First-principles data

dissociation of CrS2 into CrS and S in the gas phase by B2GP-PLYP-D3(BJ)//ωB97X-D3(BJ) (remark: not checked against measurements; an electronic state is unsure) => bond cleavage energy at 0 K 2.71 eV